| compound | case | method | remark | preferred charge state with EF at the top of the valence band of orthorhombic Hf0.5Zr0.5O2 [e] | preferred charge state with EF at the bottom of the conduction band of orthorhombic Hf0.5Zr0.5O2 [e] |
|---|---|---|---|---|---|
| missing oxygen atom near the interface of o-Hf0.5Zr0.5O2(100) on a-SiO2 | d = 1.8 Å from interface 1 into the orthorhombic Hf0.5Zr0.5O2 layer, nearest neighbours 2 Hf, 1 Zr | HISS | one site in one model; shallow levels aren't counted; the defect moves or rebonds away from this site | 2 | -2 |